According to r2SCAN+rVV10, HfCl4 adsorbed on a full inhibitor layer of 1,2,4-triazole (bound by triazole + NH2* → C2H2N3* + NH3; 3.4 per nm²) on a-Si3N4 surface bearing 4.3 NH2 groups and 4.3 NH groups per nm² (cell footprint 1.16 nm²) (remark: one patch of a glass that a learned potential made; the slab has a lower form) has a shortest hafnium–nitrogen distance, from the molecule to an inhibitor of 2.44 Å, a height of the precursor Hf atom above the topmost heavy atom of the undisturbed layer of 1.3 Å and a sum of the Bader net atomic charges over the adsorbed molecule of -0.09 e.